{"compound": "Al6P2AsSb3", "space_group": "Pmm2", "system": "neutral P vacancy (site 2 of 2), 48-atom cell, from the pure elements", "method": "PW91", "remark": "doubtful: it includes the strain energy of another functional's geometry", "energy of formation [eV]": 3.78}
{"compound": "orthorhombic Ge(001) surface", "space_group": "Cmcm", "system": "hydrogen-terminated film, 19.8 Å thick", "method": "r2SCAN meta-GGA", "computed band gap [eV]": 0.48}
{"compound": "Lu2O3", "space_group": "P-3m1", "system": "(0001) surface, 5.6 Å film", "method": "SevenNet-l3i5 (machine-learned potential)", "surface energy σ [J m⁻²]": 0.76}
{"compound": "Mg6CrZnO8", "space_group": "P4/mmm", "system": "P substituting for O (next to 4 Mg and 2 Zn), 1 in 16", "method": "DFT (PBE)", "remark": "doubtful: it includes the strain energy of another functional's geometry", "energy of substitution [eV]": 6.01}